Simulation summary

| Crystal | Space group | System | Functional | Remark | Result |
|---|---|---|---|---|---|
| gas-phase protolysis Cu(dmap)2 + (CH3)2NNH2 → Cu(CH3N(CH3)NH)(dmap) + Hdmap | - | Hdmap: 1-dimethylamino-2-propanol, dmap: 1-dimethylamino-2-propoxide | PW6B95-D3(BJ)//ωB97X-D3(BJ) | the same calculation in ωB97M-V missed its lab check on transition metals' reaction enthalpies | ΔH of reaction at 298 K 81.8 kJ mol⁻¹ |
| wurtzite-structure GaN containing 16.7 at.% lithium and 16.7 at.% tantalum relative to total cations | - | fully relaxed, single Ga32Li8Ta8N48 SQS, single domain | GGA-PBEsol | not checked against measurements; the gap is narrow, which makes responses unsure; functionals disagree widely | piezoelectric coefficient e33 1.07 C/m2 |
| surface reaction CH3CH2I* → C2H5* + I* over Rh(111) in the presence of 1.9 adsorbed acac groups per nm² | - | 1.57 nm² cell, acac: acetylacetonate | optB88-vdW//rev-vdW-DF2 | the same calculation in rev-vdW-DF2 missed its lab check on clean surfaces' barriers | Ea from the adsorbed reactant 0.46 eV; reverse Ea relative to isolated adsorbed products 1.87 eV |
| HfZrO4 | P21 | calcium incorporated on the hafnium sublattice, alloy with an ordered atomic arrangement | r²SCAN | - | net atomic charge of Ca from Bader analysis, defect charge state 0 1.56 e; net atomic charge of Ca from Bader analysis, defect charge state -2 1.58 e |
| N2H4 adsorbed on amine-functionalized monoclinic HfO2(001) with bridging NH2 and bridging OH at 3.8 and 3.8 per nm², respectively | - | coverage 0.95 × 10¹⁴ cm⁻², molecular state | ωB97M-V//r2SCAN+rVV10 | not checked against measurements; the surface is metastable, as it has a lower form | ΔE_ads (negative means binding) -1.19 eV |
| bilayer of GaSe-type GaInS2 (S-Ga-In-S from the bottom) on ZrS2 midway between AbC AbbA and AbC BccB stacking | - | registry given bottom first, anions in caps, strained to a shared lattice constant a | rev-vdW-DF2 | not checked against measurements | energy relative to AbC AbbA stacking 23.77 meV per unit cell; interlayer distance between facing atomic planes 3.125 Å; electrostatic potential step Δφ across the slab (vacuum above minus below) -327.1 mV |
| InP (F-43m) with Pb on 6.25% of the In sites (1.2×10²¹ cm⁻³) | - | periodic array of neutral dopants, at the undoped r2SCAN+rVV10 lattice, no spin-orbit coupling | r²SCAN | not checked against measurements; its carriers are neither clearly free nor bound; the conduction band edge is ill-defined | energy shift upon doping of the lowest majority-spin level of the split conduction band minimum -0.503 eV; spectral weight of the lowest majority-spin level of the split conduction band minimum 62 %; energy shift upon doping of the second-lowest majority-spin level of the split conduction band minimum 0.440 eV; majority-spin weight of the second-lowest level split from the CBM 36 % |
| supported Fe_4 cluster on a single layer of MoSe2 | - | minimum-energy configuration found, non-reacted with the surface | rev-vdW-DF2 | the same calculation in r2SCAN+rVV10 missed its lab check; rests on an intact structure that is metastable against reacting with the surface | island binding energy per atom with respect to well-separated adatoms (> 0 if bound) 0.96 eV; energy required to detach a single atom from the cluster onto the bare surface as an isolated adatom 1.77 eV; formation energy per atom relative to the bulk metal 2.23 eV; binding energy per atom relative to free atoms (positive = bound) 2.81 eV; fragmentation energy into adsorbed clusters of 2 and 2 atoms 2.82 eV |
| substitutional CH at the S site in a freestanding GaS monolayer | - | - | rev-vdW-DF2 | a lower bound, as the guest's own compounds aren't counted; not checked against measurements | formation energy in the neutral charge state in the Ga-rich limit, with C referenced to graphite and H to gas-phase H2 1.74 eV; formation energy in the neutral charge state in the S-rich limit, with C referenced to graphite and H to gas-phase H2 3.02 eV |
| bilayer of ZrSSe (S-Zr-Se from the bottom) sliding from AbC AbC to AbC BcA stacking | - | stacking order: bottom → top, anions: uppercase | rev-vdW-DF2 | not checked against measurements; sensitive to the choice of valence shells | AbC AbC stacking interlayer binding energy 19.80 meV Å⁻²; barrier for layer sliding away from the AbC AbC registry 34.33 meV per unit cell; areal sliding energy barrier out of AbC AbC stacking 2.876 meV Å⁻²; Eb for sliding from AbC BcA stacking 2.50 meV per unit cell; peak interlayer shear stress out of AbC AbC stacking 511 MPa |
| gaseous RhH(GeH3)Cp(CO) | - | - | ωB97X-D3(BJ) | - | dipole moment μ 2.96 D |
| α-Ga2O3 (R-3c) with Cl/(Cl+O) = 4.17% (2.6×10²¹ cm⁻³) | - | periodically repeated neutral dopants, lattice constants fixed at the undoped r2SCAN values, no SOC | HSE06 on r2SCAN geometries | not checked against measurements | Fermi level relative to the conduction band minimum of the undoped host at the same electron concentration with a jellium background 1.926 eV |